{"compound": "orthorhombic GdOF", "space_group": "Cmme", "method": "PBEsol", "mass per unit volume [g cm⁻³]": 8.862, "avg. NN distance rNN [Å]": 2.303, "a-axis lattice constant [Å]": 4.850, "unit cell dimension b [Å]": 4.854, "c-axis length [Å]": 6.121, "average distance from the Gd site to its 9 nearest neighbors [Å]": 2.415, "measured": "GdOF (phase not stated): density 7.67 g/cm³"}
{"compound": "tetragonal MnCoIn", "space_group": "I4mm", "method": "PBEsol", "mass per unit volume [g cm⁻³]": 8.735, "avg. NN distance rNN [Å]": 2.563, "a-axis lattice constant [Å]": 3.101, "c-axis length [Å]": 9.040, "average distance from the In site to its 14 nearest neighbors [Å]": 2.871}
{"compound": "tetragonal Nb5Mn4Cu", "space_group": "P4/mmm", "method": "r2SCAN", "mass per unit volume [g cm⁻³]": 8.642, "avg. NN distance rNN [Å]": 2.644, "a-axis lattice constant [Å]": 3.057, "c-axis length [Å]": 15.38, "first-shell ⟨d⟩ at the Nb site [Å]": 2.794}
{"compound": "monoclinic Fe4Pt3Pd", "space_group": "C2/m", "method": "PBEsol", "mass per unit volume [g cm⁻³]": 14.22, "avg. NN distance rNN [Å]": 2.642, "a-axis lattice constant [Å]": 8.337, "unit cell dimension b [Å]": 3.796, "c-axis length [Å]": 7.584, "conventional unit cell angle β [°]": 117.1}
{"compound": "monoclinic Ba3MoSe6", "space_group": "C2/m", "method": "PBEsol", "mass per unit volume [g cm⁻³]": 5.534, "avg. NN distance rNN [Å]": 2.706, "a-axis lattice constant [Å]": 12.35, "unit cell dimension b [Å]": 6.644, "c-axis length [Å]": 8.329, "conventional unit cell angle β [°]": 120.5}
{"compound": "tetragonal GeMo2C2Sn", "space_group": "I-4m2", "method": "PBEsol", "mass per unit volume [g cm⁻³]": 6.807, "avg. NN distance rNN [Å]": 2.105, "a-axis lattice constant [Å]": 3.454, "c-axis length [Å]": 16.66, "average distance from the Mo site to its 2 nearest neighbors [Å]": 1.977}
{"compound": "Rb2Se5", "space_group": "C2/m", "method": "HSE06", "mass per unit volume [g cm⁻³]": 4.161, "avg. NN distance rNN [Å]": 2.721, "a-axis lattice constant [Å]": 11.15, "unit cell dimension b [Å]": 8.617, "c-axis length [Å]": 5.169, "conventional unit cell angle β [°]": 114.6}
{"compound": "monoclinic WSb4", "space_group": "C2/c", "method": "r2SCAN", "mass per unit volume [g cm⁻³]": 8.262, "avg. NN distance rNN [Å]": 2.702, "a-axis lattice constant [Å]": 6.466, "unit cell dimension b [Å]": 13.04, "c-axis length [Å]": 6.810, "conventional unit cell angle β [°]": 110.0}
{"compound": "monoclinic Y4Pb5Ge", "space_group": "C2/m", "method": "r2SCAN", "mass per unit volume [g cm⁻³]": 8.589, "avg. NN distance rNN [Å]": 3.024, "a-axis lattice constant [Å]": 8.831, "unit cell dimension b [Å]": 8.867, "c-axis length [Å]": 8.124, "conventional unit cell angle β [°]": 117.1}
{"compound": "monoclinic KRbCd2Sb2Cl12", "space_group": "C2", "method": "r2SCAN", "mass per unit volume [g cm⁻³]": 2.959, "avg. NN distance rNN [Å]": 2.696, "a-axis lattice constant [Å]": 15.47, "unit cell dimension b [Å]": 11.97, "c-axis length [Å]": 6.884, "conventional unit cell angle β [°]": 116.3}
{"compound": "Li2CdPbO4", "space_group": "Cmmm", "method": "r2SCAN", "mass per unit volume [g cm⁻³]": 7.204, "avg. NN distance rNN [Å]": 2.120}
{"compound": "LiZrPtIn", "space_group": "P4/nmm", "method": "r2SCAN", "mass per unit volume [g cm⁻³]": 9.177, "avg. NN distance rNN [Å]": 2.749, "a-axis lattice constant [Å]": 4.835, "c-axis length [Å]": 6.317, "average distance from the Pt site to its 14 nearest neighbors [Å]": 3.096}
{"compound": "hexagonal CaMgPH", "space_group": "P6_3mc", "method": "PBEsol", "mass per unit volume [g cm⁻³]": 2.195, "avg. NN distance rNN [Å]": 2.191, "a-axis lattice constant [Å]": 4.185, "c-axis length [Å]": 9.611, "first-shell ⟨d⟩ at the Mg site [Å]": 1.892}
{"compound": "trigonal In2Al6As7P", "space_group": "P3m1", "method": "r2SCAN", "mass per unit volume [g cm⁻³]": 4.115, "avg. NN distance rNN [Å]": 2.471, "a-axis lattice constant [Å]": 4.060, "c-axis length [Å]": 26.76, "average distance from the P site to its 4 nearest neighbors [Å]": 2.481}
{"compound": "tetragonal Al5PtPd2", "space_group": "I4/mmm", "method": "r2SCAN", "mass per unit volume [g cm⁻³]": 7.754, "avg. NN distance rNN [Å]": 2.606, "a-axis lattice constant [Å]": 3.946, "c-axis length [Å]": 14.93, "average distance from the Pd site to its 12 nearest neighbors [Å]": 2.725}
{"compound": "HfZrNb4Mo2C6", "space_group": "Pm", "method": "r2SCAN", "mass per unit volume [g cm⁻³]": 8.557, "avg. NN distance rNN [Å]": 2.202, "a-axis lattice constant [Å]": 5.436, "unit cell dimension b [Å]": 3.139, "c-axis length [Å]": 10.45, "conventional unit cell angle β [°]": 100.0}